SevenNet-0+D3(BJ) (machine-learned potential) predicts that triclinic ordered MoOBr0.5Cl3.5 in P1 (remark: doubtful) has a ΔE_mix vs. I4 MoOCl4 and I4 MoOBr4 of -1.684 meV per atom.
r2SCAN predicts that ScMn2Si2 in I4/mmm (on the lattice of ErMn2Si2) has a net magnetic moment μ of 0.95 μB per atom.
HSE06 predicts that orthorhombic TiVMoCo in Imm2 has a calculated bandgap of 0.00 eV.
PBEsol predicts that monoclinic ordered LiMgIn0.5Ga0.5O3 in C2 has an E_form of -2.17 eV per atom.
PBEsol gives tetragonal W5Mo4 in I4/mmm (-3% biaxial strain in the (100) plane, other dimensions held) a calculated bandgap of 0.00 eV.
r2SCAN gives monoclinic BaCuAuF6 in C2 (remark: without LO-TO splitting) a highest-frequency Γ mode without LO–TO splitting of 551 cm^-1.
PBEsol gives zinc blende aluminum phosphide in F-43m (-1.6% biaxial strain in the (111) plane) an energy difference ΔE with respect to the unstrained lattice of 6.286 meV per atom and a ⟨σ_∥⟩ (tension positive) of -3.123 GPa.
LDA predicts that rhombohedral Bi3SbSe6 in R3m has an E_form of -0.34 eV per atom.